marcasite-type NiSb2, +2.4% (001) biaxial strain / GGA-PBE (remark: doubtful) / energy relative to the unstrained cell 10.87 meV/atom
Na5Cl3I2 (C2/m, no. 12), -1% (001) biaxial strain / GGA-PBE / energy relative to the unstrained cell 0.876 meV/atom / mean in-plane stress, positive in tension -0.374 GPa